Crystal & Symmetry & System & Method & Remark & Surface energy γ [J/m²] \\
\hline
NiSr2O3Cl & P4/nmm, #129 & (100) surface, slab thickness = 5.7 Å & PBEsol & - & 0.92 \\
Ga2AuPtLa & P4/nmm, #129 & (110) surface, slab thickness = 8.7 Å & WC & doubtful: it includes the strain energy of another functional's geometry & 1.32 \\
Sr3Cu2Sn4 & C2/m & (001) surface, 9.1 Å film & PBEsol & - & 0.76 \\
Pd2YGe2 & I4/mmm, #139 & (100) surface, slab thickness = 4.2 Å & PBEsol & - & 1.36 \\
Ta5Ti & P2_1/m, #11 & (001) surface, slab thickness = 16.0 Å & HSE06 & doubtful: it includes the strain energy of another functional's geometry & 2.87 \\
LiBeAs & P63mc & (11-20) surface, 9.6 Å film & r2SCAN+D4 & doubtful: it includes the strain energy of another functional's geometry & 0.95 \\
AlVO3 & P2_1/m, #11 & (100) surface, slab thickness = 9.8 Å & PBEsol+U & not the ground state; doubtful: it includes the strain energy of another functional's geometry & 1.78 \\
Fe2PtNi & I-4m2 & (100) surface, 5.5 Å film & HSE06 & doubtful: it includes the strain energy of another functional's geometry & 1.90 \\
AgPt8 & I4/mmm, #139 & (100) surface, slab thickness = 15.1 Å & PET-OMAD-S (machine-learned potential) & - & 1.89 \\
In3RuY2 & P6_3/mmc, #194 & (10-10) surface, slab thickness = 5.0 Å & LDA & doubtful: it includes the strain energy of another functional's geometry & 1.24 \\
BaPd5Ga2 & Immm & (100) surface, 9.9 Å film & PBEsol & - & 1.15 \\
RuAl2 & I4/mmm & (001) surface, 8.4 Å film & WC & doubtful: it includes the strain energy of another functional's geometry & 1.80 \\